With DFT-r2SCAN, we obtain for FeSc₃Y in Pm3̄m, #221 a mean net atomic charge of Y from Bader analysis of 0.76 e, a mean net atomic charge of Sc from Bader analysis of 1.06 e and a mean net atomic charge of Fe from Bader analysis of -3.94 e.
Calculations on PdSiSb in P2₁/c, #14 with DFT-r2SCAN yield an ε″ (interband, 3 eV) of 26 and an ε″ (interband, 5 eV) of 8.1.